Calculated properties

AlMo$_2$V$_5$ [I4/mmm, #139]; r2SCAN; ΔH$_f$ -0.2 eV/atom
C4H17MnN3O10S [P-1]; r²SCAN+U+rVV10; ΔH$_f$ -0.9 eV/atom
Sm3TaO7 [Cmcm]; r2SCAN; ΔH$_f$ -3.6 eV/atom
CdBi$_2$O$_6$ [P321, #150]; r2SCAN; ΔH$_f$ -1.0 eV/atom
SnIn$_4$Mg$_3$ [C2/m, #12]; r2SCAN; ΔH$_f$ -0.1 eV/atom
strontium niobium oxynitride [P4$_2$/mcm, #132]; r2SCAN; ΔH$_f$ -2.5 eV/atom
Pt$_5$Mg$_2$Si [Pbam, #55]; r2SCAN; ΔH$_f$ -0.8 eV/atom
C$_{14}$H$_{12}$Cl$_3$N$_5$Os [C2/c, #15]; r²SCAN+rVV10; ΔH$_f$ -0.1 eV/atom
CaNa$_2$SbH [P4/mmm, #123]; r2SCAN; ΔH$_f$ -0.7 eV/atom
Mo$_2$CuBiO$_8$ [P1, #1]; r2SCAN; ΔH$_f$ -1.8 eV/atom
Ce$_2$PCl$_2$ [P$\bar{3}$m1, #164]; r²SCAN+rVV10; ΔH$_f$ -2.2 eV/atom
Sn$_3$Pd$_{12}$Mo [P4/mmm, #123]; r2SCAN; ΔH$_f$ -0.4 eV/atom
IrMnHf$_2$ [P4/mmm, #123]; r2SCAN; ΔH$_f$ -0.6 eV/atom
CsBaCrF6 [Imma]; r²SCAN+U; ΔH$_f$ -3.5 eV/atom
IrMg$_3$Sr [Pm$\bar{3}$m, #221]; r2SCAN; ΔH$_f$ -0.2 eV/atom
V$_2$FeO$_5$ [Cmcm, #63]; r²SCAN+U; ΔH$_f$ -2.2 eV/atom
V$_2$PaK$_3$O$_8$ [C2/m, #12]; r2SCAN; ΔH$_f$ -2.7 eV/atom
PdRh$_2$CoSc$_4$ [R$\bar{3}$m, #166]; r2SCAN; ΔH$_f$ -0.8 eV/atom
Ba2Pd2Ga [R-3m]; r²SCAN+rVV10; ΔH$_f$ -0.6 eV/atom
pyrochlore Mn$_2$Gd$_2$O$_7$; r²SCAN+U; ΔH$_f$ -2.8 eV/atom
CaAgO2 [Pmma]; r2SCAN; ΔH$_f$ -1.7 eV/atom
Rb$_2$NpP$_2$O$_8$ [P$\bar{3}$, #147]; r²SCAN+U; ΔH$_f$ -2.8 eV/atom
potassium peroxide [Immm, #71]; r2SCAN; ΔH$_f$ -1.2 eV/atom [experimental value: K2O2 (Cmce): formation enthalpy -494.1 kJ/mol, or -1.28 eV/atom (298.15 K)]
CsBaCrCl6 [P312]; r²SCAN+U+rVV10; ΔH$_f$ -2.0 eV/atom
Y2Co2Al [Immm]; r2SCAN; ΔH$_f$ -0.3 eV/atom
ZnHf$_2$Ge [P2$_1$/m, #11]; r2SCAN; ΔH$_f$ -0.6 eV/atom
HfHgSe$_2$ [R$\bar{3}$m, #166]; r²SCAN+rVV10; ΔH$_f$ -1.1 eV/atom
Al$_3$CuCa [Pnma, #62]; r2SCAN; ΔH$_f$ -0.3 eV/atom
Bi$_4$Au$_4$Ba$_3$ [Immm, #71]; r²SCAN+rVV10; ΔH$_f$ -0.7 eV/atom
PaMg$_2$K$_3$S$_6$ [C2/m, #12]; r2SCAN; ΔH$_f$ -1.7 eV/atom
Ag3CuRh2O6 [C2/m]; r2SCAN; ΔH$_f$ -0.7 eV/atom
Ta3PdAl2C [Fd-3m]; r2SCAN; ΔH$_f$ -0.7 eV/atom